Q: What does DFT-r2SCAN give for L12 hafnium trialuminide (111)?
A: The WF is 4.4 eV.

Q: What does DFT-r2SCAN give for S2Sc4Zn (space group Cmcm)?
A: The volume is 20 A^3/atom.

Task: estimate the DFT-r2SCAN result for BRh3 (space group Pnma).
Answer: volume 12 A^3/atom

Task: estimate the DFT-r2SCAN result for Al2CeZn2 (space group I4/mmm).
Answer: D_calc 5.64 g/cm3, formation energy ΔEcp relative to the most competing phases -65 meV atom⁻¹, cohesive energy Ec 3.29 eV/atom and density of states at the Fermi energy 0.35 per eV per atom